Computed values

| crystal | system | theory | remark | relative electronic energy of the singlet (triplet = 0) [eV] |
|---|---|---|---|---|
| gaseous Ti(C5Me5)⁺ | triplet, cation of: (pentamethylcyclopentadienyl)titanium | B2GP-PLYP-D3(BJ)//ωB97X-D3(BJ) | the singlet is spin-contaminated, so the true gap is probably about twice this | 0.38 |